DFT results

CCO(a) → CO(a) + C(a) on the molybdenum (321) surface; RPBE//rev-vdW-DF2 (remark: not checked against measurements); energy change of the surface reaction, each species adsorbed on its own 0.00 eV
SiOCH, modeled as methylated amorphous SiO2 with 2.8 Si-CH3 and 1.4 OH per nm², reaction Ru(chd)(CO)3 → Ru(chd)(CO)2* + CO (Ru(chd)(CO)3 = tricarbonyl(1,3-cyclohexadiene)ruthenium) at a full inhibitor layer of acetic acid (bound by AcOH + OH* → C2H3O2* + H2O; 0.7 per nm²), simulation cell cross-section 1.45 nm²; r²SCAN+rVV10 (remark: not checked against measurements; one patch of a glass that a learned potential made; the slab may have a lower form); ΔE, separated reactants → adsorbed products 0.74 eV; ΔEr for non-interacting reactants going to non-interacting products 0.97 eV
formation of CH3C(O)CHC(CH2)O* + OH* from acac* + O* on the Ru(10-15) facet, acac: acetylacetonate; RPBE//rev-vdW-DF2 (remark: not checked against measurements); energy change of the surface reaction, each species adsorbed on its own 0.47 eV
amorphous Si2N2O surface terminated with 1.7 NH2, 3.4 OH and 3.4 NH groups per nm², reaction N-H* + Ge2H6 → N-GeH3* + GeH4, simulation cell cross-section 1.18 nm²; ωB97M-V//r²SCAN+rVV10 (remark: not checked against measurements; its edge-sharing tetrahedra may be unusually reactive; one patch of a glass that a learned potential made; the slab has a lower form); ΔE, separated reactants → adsorbed products -0.25 eV; ΔEr for non-interacting reactants going to non-interacting products 0.11 eV; by-product desorption energy 0.36 eV
bare W(110), reaction Mo(NMe2)4 → C8H23MoN4* + H* (by C-H scission; Mo(NMe2)4 = tetrakis(dimethylamido)molybdenum) at a full inhibitor layer of acetic acid (bound by AcOH → C2H3O2* + ½ H2; 7.4 per nm²), less one molecule per cell,, 1.48 nm² cell; optB88-vdW//r²SCAN+rVV10 (remark: not checked against measurements; a product has no bond to the surface, and might desorb; the inhibitors move aside, over an unknown barrier); ΔE, separated reactants → adsorbed products 0.37 eV
reaction Ir(C2H4)2(Cp)* → Ir(C2H4)2* + (Cp)* on Ir(111); r²SCAN+rVV10//rev-vdW-DF2 (remark: this method puts whole depositions too far uphill); energy change of the surface reaction, each species adsorbed on its own -3.06 eV
bare TiN(100), reaction RuO4 → RuO3* + O* at a full inhibitor layer of isopropanol (bound by iPrOH → C3H7O* + ½ H2; 5.0 per nm²), 1.78 nm² cell; rev-vdW-DF2//r²SCAN+rVV10 (remark: not checked against measurements; other bonds change too); ΔE, separated reactants → adsorbed products -3.13 eV
cyclo[CCCH2CHCCHCHCH2]* + * → cyclo[CCCH2CHCCCHCH2]* + H* over Rh(211); r²SCAN+rVV10//rev-vdW-DF2 (remark: not checked against measurements; the slab's lower magnetic state isn't used); energy change of the surface reaction, each species adsorbed on its own -0.38 eV
the reaction cyclo[C(CH2CH3)(SiI2)CHCHCHCH]* → cyclo[C(CH2CH3)(SiI)CHCHCHCH]* + I* on Si-terminated IrSi(011) (axes b < a < c); rev-vdW-DF2 (remark: not checked against measurements); energy change of the surface reaction, each species adsorbed on its own -0.08 eV
conversion of the adsorbed aluminum complex Al(acac)(CH3) to Al(CH3)* and acac* on IrAl(110) terminated by a plane of aluminum and iridium atoms, acac: acetylacetonate; rev-vdW-DF2 (remark: this method puts whole depositions too far uphill); energy change of the surface reaction, each species adsorbed on its own 0.83 eV
pristine Cu(111), reaction CH3S* → CH3* + S* at a full inhibitor layer of methanethiol (bound by MeSH → CH3S* + ½ H2; 6.1 per nm²), simulation cell cross-section 1.48 nm²; optB88-vdW//r²SCAN+rVV10 (remark: r2SCAN+rVV10 missed its lab check on layers' densities and losses; other bonds change too; the products may lie far above their lowest places); ΔEr (products adsorbed on the surface) 0.63 eV
the reaction TiCpCl3* + Si* → TiCpCl2* + SiCl* on Si-terminated C49-TiSi2(021) (axes a < c < b); rev-vdW-DF2 (remark: this method puts whole depositions too far uphill; the surface itself rearranges); energy change of the surface reaction, each species adsorbed on its own -1.77 eV